Crystal & measured & Theory & Calculated lowest direct bandgap [eV] \\
\hline
cadmium telluride & band gap = 1.4 eV (zincblende) & PBE0 & 2.083 \\